At the AM05 level, the (0001) omega-Zr surface (P6/mmm) (11.4 Å thin film) shows a theoretical energy gap of 0.00 eV. In the lab, bulk Zr (ω, P6/mmm) shows a band gap of 0 eV (a metal, no gap). According to DFT (LDA), the (112̄0) FeMnPt surface (P3m1) (5.1 Å thin film) (remark: doubtful) has a theoretical energy gap of 0.00 eV. At the hybrid DFT (HSE06) level, F₆KNaNi (F4̄3m) shows a theoretical energy gap of 4.11 eV. According to DFT-PBEsol, BrCl₃Na₄ (Pm3̄m) has a theoretical energy gap of 4.74 eV.